Formula & Symmetry & Functional & Result \\
\hline
RbBiIn$_{2}$I$_{6}$ & R3 & r2SCAN+rVV10 & Bi NQCC (absolute value) 7.51 MHz; highest NQR transition frequency for Bi 1.25 MHz \\
SrMnAsO$_{6}$ & P312 & r2SCAN+U & Mn NQCC (absolute value) 11.8 MHz; highest NQR transition frequency for Mn 3.53 MHz; electric field gradient (EFG) V$_{zz}$ at arsenic nuclei 0.52 ×10²¹ V/m²; EFG asymmetry (As) 0.00; As NQCC (absolute value) 3.91 MHz; highest NQR transition frequency for As 1.96 MHz \\